DFT results

With PBEsol, we obtain for FeIrMnAl (F-43m) a net magnetic moment μ of 1.5 μB/atom.
Calculations on Ni$_3$Zn (Pm-3m) with r2SCAN yield a net magnetic moment μ of 0.4 μB/atom.
With HSE06, we obtain for a slab model of the (11-20) surface of TiAgIn (thickness ~9 Å, Mg replacing the outermost Ag atoms) a net magnetic moment μ of 0.6 μB/atom.
With PBEsol, we obtain for Ru$_7$Co(11-20) surface (P-6m2) (6.7 Å thick film) a net magnetic moment μ of 0.2 μB/atom.
With HSE06, we obtain for Cr$_3$Fe (R-3m) a net magnetic moment μ of 0.6 μB/atom.
With HSE06, we obtain for Co$_2$NiCu(11-20) surface (P3m1) (4.9 Å thick film) a net magnetic moment μ of 1.1 μB/atom.
With HISS, we obtain for CuGeO$_3$(010) surface (P2$_1$/c) (13.5 Å thick film) a net magnetic moment μ of 0.2 μB/atom.
Calculations on the (100) surface of Cs2IrClBr5 (I4mm) (3.7 Å film) with r2SCAN yield a net magnetic moment μ of 0.1 μB/atom.
With r2SCAN, we obtain for FeCo$_3$Pt$_2$Ni$_6$ (Immm) a net magnetic moment μ of 1.2 μB/atom.
Calculations on the (10-11) surface of V6WO12 (R-3) (11.2 Å film) with PBEsol yield a net magnetic moment μ of 0.6 μB/atom.
Calculations on ZrTiSn(001) surface (I4/mmm) (7.8 Å thick film) with PBEsol yield a net magnetic moment μ of 0.1 μB/atom.
With PBEsol, we obtain for the (010) surface of MnFeGe (Pmmn) (7.5 Å film) a net magnetic moment μ of 1.7 μB/atom.
With r2SCAN, we obtain for a (100) slab of Cu2 Ge2 Pr1 (I4/mmm) (t_film = 4.1 Å) a net magnetic moment μ of 0.5 μB/atom.
With HSE06, we obtain for RuNi$_5$ (Pmmn) a net magnetic moment μ of 1.0 μB/atom.
Calculations on L12 Fe$_3$Ga with r2SCAN+rVV10 yield a net magnetic moment μ of 1.8 μB/atom.
Calculations on FeNi$_5$(110) surface (P4/mmm) (10.4 Å thick film) with SOGGA yield a net magnetic moment μ of 1.0 μB/atom.
With HISS, we obtain for MoNi$_8$(100) surface (I4/mmm) (7.4 Å thick film) a net magnetic moment μ of 0.7 μB/atom.
Calculations on TiVWFe$_9$ (R3m) with r2SCAN (remark: doubtful) yield a net magnetic moment μ of 1.2 μB/atom.
With r2SCAN, we obtain for La2ZnIrO6 (P21/c) a net magnetic moment μ of 0.1 μB/atom.
With HSE06, we obtain for the (001) surface of EuIrSn2 (Cmcm) (3.7 Å film) a net magnetic moment μ of 1.9 μB/atom.
Calculations on CaCoNiGe$_2$(100) surface (I-4m2) (4.0 Å thick film) with optB88-vdW yield a net magnetic moment μ of 0.0 μB/atom.
With BEEF-vdW, we obtain for LiTiTe$_2$(10-10) surface (P-3m1) (10.1 Å thick film) a net magnetic moment μ of 0.2 μB/atom.
With rMS-RPBEl, we obtain for CoCrAs$_2$(100) surface (Pmn2$_1$) (5.2 Å thick film) a net magnetic moment μ of 1.0 μB/atom.
Calculations on Co$_2$Pt$_2$NiAl$_5$ (Amm2) with HSE06 yield a net magnetic moment μ of 0.3 μB/atom.